Calculated properties

HSE06+D3 run on Ga2SeTe (P63mc, hexagonal) finished: electron effective mass m* = 0.15 m_e
GAM run on Bi3In3Se4Te2 (P1, triclinic) finished: electron effective mass m* = 0.68 m_e
r2SCAN run on Mg8Nb3O18Ta (P3, trigonal) finished: electron effective mass m* = 1.72 m_e
HLE17 run on KSeO4 (P-1) finished: electron effective mass m* = 2.58 m_e
PBEsol run on Na4SSe3 (P3m1, trigonal) finished: electron effective mass m* = 0.28 m_e
r2SCAN run on La2LuO6Sc (P-6m2, hexagonal) finished: electron effective mass m* = 1.02 m_e
PBEsol+D3(BJ) run on PH4Br (P4/nmm), sheet, 1 layer (remark: doubtful) finished: electron effective mass m* = 1.41 m_e
HSE06+D3 run on HfS2 (R-3m) finished: electron effective mass m* = 0.48 m_e
PBEsol run on MgS (Cmc21) finished: electron effective mass m* = 0.25 m_e
rev-vdW-DF2 run on Ge4S5Se7Sn4 (P1, triclinic) finished: electron effective mass m* = 0.77 m_e
MS0 run on K2SCl6 (Fm-3m) finished: electron effective mass m* = 0.54 m_e
PBEsol run on In2Se4Zn (P-42m, tetragonal) finished: electron effective mass m* = 0.11 m_e